First-principles data

At the r²SCAN level, K3MnCl5 in I4/mcm (no spin) shows an energy referenced to the solution from a ferromagnetic initial guess of 4232 meV per Mn atom.
According to mBEEF, Cl6 Ga1 In1 Mn1 in P312 (spin-restricted) has an energy referenced to the solution from a ferromagnetic initial guess of 2927 meV per Mn atom.
At the r2SCAN+rVV10 level, Mn1 Nb2 S4 Se2 in P3m1 (spin-restricted) (remark: doubtful: it includes the strain energy of another functional's geometry) shows an energy referenced to the solution from a ferromagnetic initial guess of 1011 meV per Mn atom.
At the AM05 level, C1 Hf2 Mn2 Si2 in I4/mmm (alternating spin-up and spin-down (001) planes) (remark: doubtful: it includes the strain energy of another functional's geometry) shows an energy referenced to the solution from a ferromagnetic initial guess of 1.53 meV per Mn atom.
According to N12, Cd4 Mn1 S4 Se1 in I-4 (alternating spin-up and spin-down (110) planes) (remark: doubtful: it includes the strain energy of another functional's geometry) has an energy referenced to the solution from a ferromagnetic initial guess of -7.97 meV per Mn atom.
At the r²SCAN level, Mn1 Nb2 Se4 in C2/m (alternating spin-up and spin-down (110) planes) (remark: doubtful: it includes the strain energy of another functional's geometry) shows an energy referenced to the solution from a ferromagnetic initial guess of 18.65 meV per Mn atom.
At the GAM level, La2 Mn3 Si4 Zn1 in P-4m2 (spin-restricted) (remark: doubtful: it includes the strain energy of another functional's geometry) shows an energy referenced to the solution from a ferromagnetic initial guess of 740.6 meV per Mn atom.
At the PBEsol+SOC level, Ge1 Mn3 Sn2 in P6/mmm (alternating spin-up and spin-down (0001) planes) (remark: doubtful: it includes the strain energy of another functional's geometry) shows an energy referenced to the solution from a ferromagnetic initial guess of 29.18 meV per Mn atom.
At the HSE level, Al4 Mn1 Pd2 in R-3m (alternating spin-up and spin-down (10-10) planes) (remark: doubtful: it includes the strain energy of another functional's geometry) shows an energy referenced to the solution from a ferromagnetic initial guess of 98.54 meV per Mn atom.
At the rev-vdW-DF2 level, MnPdPtO6 in P-31c (no spin) shows an energy referenced to the solution from a ferromagnetic initial guess of 1368 meV per Mn atom.
At the LDA level, Hf3Zr2MnGaSb2 in Amm2 (no spin) (remark: doubtful: it includes the strain energy of another functional's geometry) shows an energy referenced to the solution from a ferromagnetic initial guess of 412.2 meV per Mn atom.
According to WC, Y3MnAl3SiGe in P-6 (no spin) (remark: doubtful: it includes the strain energy of another functional's geometry) has an energy referenced to the solution from a ferromagnetic initial guess of 204.5 meV per Mn atom.
At the LDA level, MnPd8 in I4/mmm (no spin) (remark: doubtful: it includes the strain energy of another functional's geometry) shows an energy referenced to the solution from a ferromagnetic initial guess of 999.4 meV per Mn atom.
According to r2SCAN+rVV10, Ge3 Mn2 Pt1 Sc3 in Amm2 (spin-restricted) (remark: doubtful: it includes the strain energy of another functional's geometry) has an energy referenced to the solution from a ferromagnetic initial guess of 972.4 meV per Mn atom.
According to BEEF-vdW, Ba3 Mn2 S6 in I4/mmm (spin-restricted) (remark: doubtful: it includes the strain energy of another functional's geometry) has an energy referenced to the solution from a ferromagnetic initial guess of 1504 meV per Mn atom.
At the r2SCAN+rVV10 level, Ge1 Mn1 Se4 in P2/m (spin-restricted) (remark: doubtful: it includes the strain energy of another functional's geometry) shows an energy referenced to the solution from a ferromagnetic initial guess of 1694 meV per Mn atom.